First-principles data

## monoclinic InGaZnO4 in P2/m, nearest-neighbor Sn_Ga–O_i pair, Ga and Zn ordered in rows, charge 0, spin 1/2, about C1 symmetry, nucleus: Ga with 5 O at 1.84 to 2.06 Å, 1.84 Å from the atom with the most spin
r2SCAN on HSE06 geometries results
remark: this charge is never the stable one; the isotropic part lacks core polarization; in a test radical the isotropic part was over 25% off the all-electron value
⁶⁹Ga isotropic hyperfine coupling: -66.3 MHz
b(⁶⁹Ga) (axial hf term, A∥ = a + 2b): 4.52 MHz

## wurtzite GaN in P6_3mc, nearest-neighbor O_N–Va_Ga pair, charge 0, spin 1, about Cs symmetry, nucleus: Ga with 4 N at 1.87 to 1.99 Å, 3.3 Å from the atom with the most spin, mean of 2 alike
r2SCAN on HSE06 geometries results
remark: the ground state is unsure; the isotropic part lacks core polarization; in a test radical the isotropic part was over 25% off the all-electron value
⁶⁹Ga isotropic hyperfine coupling: -16.2 MHz
b(⁶⁹Ga) (axial hf term, A∥ = a + 2b): -0.35 MHz

## monoclinic Ga2O3, C_O, charge +3, spin 1/2, on the O site with 3 Ga at a mean 1.91 Å, about C1 symmetry, nucleus: Ga with 5 O at 1.90 to 2.01 Å, 3.41 Å from the atom with the most spin
PBEsol on HSE06 geometries results
remark: this charge is never the stable one; the isotropic part lacks core polarization
⁶⁹Ga isotropic hyperfine coupling: 44.8 MHz
b(⁶⁹Ga) (axial hf term, A∥ = a + 2b): 2.07 MHz

## cubic GaP, Va_Ga, charge -2, spin 1/2, about C3v symmetry, nucleus: Ga with 4 P at 2.36 to 2.39 Å, 2.36 Å from the atom with the most spin, mean of 3 alike
PBEsol on HSE06 geometries results
remark: the isotropic part lacks core polarization
⁶⁹Ga isotropic hyperfine coupling: -22.4 MHz
b(⁶⁹Ga) (axial hf term, A∥ = a + 2b): 2.40 MHz

## zincblende GaAs in F-43m, F_As, charge +1, spin 1/2, about Cs symmetry, nucleus: Ga with 4 As at 2.45 to 2.47 Å, 4.06 Å from the atom with the most spin
PBEsol on HSE06 geometries results
remark: this charge is never the stable one; the isotropic part lacks core polarization
⁶⁹Ga isotropic hyperfine coupling: 95.6 MHz
b(⁶⁹Ga) (axial hf term, A∥ = a + 2b): 4.20 MHz